First-principles data

r2SCAN gives the (1 1 0) surface of ScTaGe4 in F222, No. 22 (6.6 Å slab) (remark: doubtful: it includes the strain energy of another functional's geometry) an E_surf of 1.34 J/m².

PBE gives the (1 1 0) surface of MgAgAs-type ScAuSn (20.7 Å slab) an E_surf of 1.27 J/m².

PBEsol predicts that the (0 1 0) surface of cotunnite (lead dichloride) (4.5 Å slab) has an E_surf of 0.09 J/m².

PBE predicts that the (0 0 1) surface of Ti3Sn in Cmcm, No. 63 (7.0 Å slab) (remark: doubtful: it includes the strain energy of another functional's geometry) has an E_surf of 1.61 J/m².

PBE predicts that the (1 0 0) surface of CdHgS2 in Pmn21, No. 31 (12.7 Å slab) has an E_surf of 0.23 J/m².

r2SCAN predicts that the (0 0 1) surface of B1 lead(II) telluride (16.1 Å slab) (remark: doubtful: it includes the strain energy of another functional's geometry) has an E_surf of 0.23 J/m².

PBEsol predicts that the (0001) surface of β-trisilicon tetranitride (5.9 Å slab) (remark: doubtful: it includes the strain energy of another functional's geometry) has an E_surf of 2.77 J/m². In experiments on Si3N4 (phase not stated), the mean surface energy is 1.8 J/m² (clean powder surface).

PET-OMat-S (machine-learned potential) gives the (1 1 0) surface of Nb3Al8 in C2/m, No. 12 (10.6 Å slab) an E_surf of 1.86 J/m².